Simulation summary

Al2 Ru3 Ta1(110) surface (P4/mmm, #123), 4.3 Å film; r2SCAN+SOC; work function φ: 4.70 eV
FeCo5Pd2 (P3m1), (11-20) surface, 6.4 Å film; DFT (PBEsol); work function φ: 4.59 eV
Au1 Co3 Sn2(10-10) surface (P-3m1, #164), 3.7 Å film; DFT-LDA; work function φ: 4.45 eV
Nb8Au (I4/mmm), (101) surface, 12.7 Å film; r2SCAN+SOC; work function φ: 3.63 eV
Ge2 Hf1 Ni2(100) surface (I4/mmm, #139), 3.8 Å film; r2SCAN+rVV10; work function φ: 4.55 eV
YAg8 (I4/mmm), (110) surface, 12.4 Å film; r2SCAN+SOC; work function φ: 4.06 eV
Ba2 Ca1 Fe1 O6(110) surface (Fm-3m, #225), 8.7 Å film; DFT (PBEsol); work function φ: 5.09 eV
Au1 Si1 Y1(11-20) surface (P-6m2, #187), 8.5 Å film; MS1; work function φ: 3.87 eV